Computed values

- m-HfO2, defect pair of a S-for-O substitution and a F-for-O substitution, charge +1, on the O site with 3 Hf at 2.04 to 2.14 Å, atom: Hf with 5 O at 2.07 to 2.16 Å, 1 F at 2.32 Å and 1 S at 2.38 Å, 2.3 Å from the defect: r2SCAN ΔSCF (remark: such values missed their lab check, which had only other elements; the frozen core may make Hf's shifts 10 to 20% too large) E_B(Hf 4f) − E_B(Hf 4f, perfect crystal) 0.18 eV, Hf 4f initial-state CLS vs. defect-free bulk 0.34 eV, core-hole screening component of the hafnium 4f XPS chemical shift vs. the defect-free crystal -0.16 eV
- m-HfO2(001)/a-SiO2 heterostructure, Hf atom (bonded to 1 H at 2.00 Å and 7 O at 2.06 to 2.31 Å; bonded to the added H; 4.1 Å into the monoclinic HfO2 from the interface) at interstitial H (charge -1; 4.5 Å into the monoclinic HfO2 from the interface) in a stack: HSE06 ΔSCF (remark: atoms' shifts narrowly missed their lab check; one small model of the interface; the frozen core made Hf's shifts 21% too large in test molecules) Hf 4f core-level shift (CLS) referenced to the same atom in the defect-free cell -0.53 eV
- HfZrO4 (Pc), vacancy of O next to interstitial H, polar orthorhombic phase, Hf and Zr in alternate (001) planes, charge -1, on the O site with 2 Hf at 2.13 to 2.25 Å and 2 Zr at 2.13 to 2.26 Å, atom: Hf with 1 H at 1.98 Å and 6 O at 2.06 to 2.23 Å, 2.0 Å from the defect: HSE06 ΔSCF on r2SCAN geometries (remark: such values missed their lab check, which had only other elements; the frozen core may make Hf's shifts 10 to 20% too large) E_B(Hf 4f) − E_B(Hf 4f, perfect crystal) -0.68 eV
- TiN(001)/m-HfO2(010)/TiN(001) stack with 7.5 extra O atoms per nm², Hf atom (bonded to 8 O at 2.08 to 2.38 Å; 3.2 Å into the monoclinic HfO2(010) from the electrode's outer plane) in a stack: LAK ΔSCF on r2SCAN geometries (remark: atoms' shifts narrowly missed their lab check; one small model of the interface; the shift's zero is unsure by a few tenths of an eV; the frozen core made Hf's shifts 21% too large in test molecules) Hf 4f CLS vs. mean BE in m-HfO2(010) at 3–5.5 Å from the metal 0.26 eV